Calculated properties

## tetragonal Ta$_5$Nb$_3$Mn$_4$In$_4$ in I4mm, no. 107, under 5 GPa
GGA-PBEsol results
R at 589 nm: 60.01 %
refractive index at 589 nm: 4.394
k (589 nm): 3.855
refractive index at 193 nm: 1.308
k (193 nm): 2.870

## tetragonal MgScSn$_6$ in P4/mmm, no. 123
HSE06 hybrid DFT results
remark: doubtful
electronic DOS in a window of about ±0.2 eV centered on the Fermi energy: 0.363 states/eV per atom

## tetragonal C$_5$H$_5$NO in P4$_1$2$_1$2, no. 92, under 2 GPa
DFT-LDA results
theoretical min. direct gap: 3.135 eV

## rhombohedral KClF$_6$ in R$\bar{3}$m, no. 166, +0.8% (11$\bar{2}$0) biaxial strain
HSE06 hybrid DFT results
average volume per atom: 16.0 Å3/atom

## monoclinic CrWN$_2$ in Cm, no. 8, -0.75% (001) biaxial strain
CHGNet 0.3.0 (machine-learned potential) results
average volume per atom: 9.4 Å3/atom

## C4H4GaI3N2 in P-1, -0.8% biaxial strain in the (001) plane
HSE12s+SOC results
theoretical min. direct gap: 3.183 eV

## wolframite-type scandium orthotantalate, -1.2% axial strain in the [010] direction
vdW-DF-C09 results
theoretical min. direct gap: 4.020 eV

## tetragonal Li$_2$MnSiSe$_4$ in I$\bar{4}$2m, no. 121, +0.75% (001) biaxial strain
PET-OMat-S (machine-learned potential) results
average volume per atom: 23.7 Å3/atom